- MgPd2Cu (I4/mmm), point defect Au_Pd (site 1 of 2), on 1 of 16 sublattice sites: PET-MAD-S 1.6 (machine-learned potential) substitution energy E_sub 0.20 eV
- In2Ga2P3As (Fmm2), point defect Sn_Ga, on 1 of 8 sublattice sites: HSE06 (remark: doubtful: it includes the strain energy of another functional's geometry) substitution energy E_sub 1.81 eV
- ScCuHfSe4 (Imma), Ag substituting for Cu, 1 in 4: r2SCAN substitution energy E_sub 0.17 eV
- bixbyite diindium trioxide, point defect Lu_In (site 1 of 2), on 1 of 16 sublattice sites: LDA (remark: doubtful: it includes the strain energy of another functional's geometry) substitution energy E_sub -4.60 eV
- coloradoite (mercury(II) telluride), point defect Mn_Hg, on 1 of 16 sublattice sites: PBEsol substitution energy E_sub 0.46 eV
- L10 NiFe (P4/mmm), Cd substituting for Fe, 1 in 16: SevenNet-l3i5 (machine-learned potential) substitution energy E_sub 1.31 eV
- zinc-blende AlP (F-43m), W substituting for Al, 1 in 27: r2SCAN+D3(BJ)-ATM (remark: doubtful: it includes the strain energy of another functional's geometry) substitution energy E_sub 3.80 eV
- Na3Ca2TaO6 (Fddd), point defect Cl_O (site 1 of 2), on 1 of 12 sublattice sites: SevenNet-l3i5+D3(BJ) (machine-learned potential) substitution energy E_sub 3.32 eV
- ordered InAs0.4Sb0.6 (Cm), point defect Sn_Sb (site 2 of 3), on 1 of 9 sublattice sites: optB88-vdW (remark: doubtful: it includes the strain energy of another functional's geometry) substitution energy E_sub 0.75 eV
- YCoSi (P4/nmm), point defect Ti_Y, on 1 of 8 sublattice sites: MACE-MPA-0 (machine-learned potential) substitution energy E_sub 0.65 eV
- L12 TiRh3, point defect Ga_Ti, on 1 of 8 sublattice sites: HSE06 (remark: doubtful: it includes the strain energy of another functional's geometry) substitution energy E_sub 1.32 eV
- wakefieldite (yttrium vanadate), point defect Al_V, on 1 of 6 sublattice sites: PBEsol substitution energy E_sub 4.74 eV